First-principles data

monoclinic HfO2 (P21/c), C on O's site next to W on Hf's site, charge 0, at a 3-fold site of O, C1 symmetry
functional: HSE06 at r2SCAN's lattice
C-W bond distance at the defect site: 1.759 Å